Calculations on a H interstitial neighboring a Zr monovacancy in ordered Hf0.5Zr0.5O2 (Pc) (orthorhombic (polar), alternately stacked (001) planes of Hf and Zr, defect charge -1, C1 point symmetry) with RPBE at r2SCAN's lattice yield a H–O bond length at the defect of 0.984 Å, a d(H···O) from the defect H to the closest acceptor it faces of 1.978 Å and a bond length r(O–O) in the defect center of 1.494 Å.

With HSE06 at r2SCAN's lattice, we obtain for a H interstitial neighboring an As atom occupying a Si lattice site in alpha-quartz silica (charge state 0, C1 symmetry) a H–O bond length at the defect of 0.967 Å and a d(H···O) from the defect H to the closest acceptor it faces of 1.733 Å.

With RPBE at r2SCAN's lattice, we obtain for a H interstitial neighboring a Sn atom occupying a Hf lattice site in monoclinic hafnia (P21/c) (charge state +1, C1 symmetry) a H–O bond length at the defect of 0.983 Å and a d(H···O) from the defect H to the closest acceptor it faces of 1.979 Å.

Calculations on a H interstitial neighboring a Mg atom occupying a Zn lattice site in InGaZnO4 (IGZO) (P2/m) (row-type Ga/Zn arrangement, net charge: +1, defect symmetry: C1) with RPBE at r2SCAN's lattice yield a H–O bond length at the defect of 0.978 Å and a d(H···O) from the defect H to the closest acceptor it faces of 2.066 Å.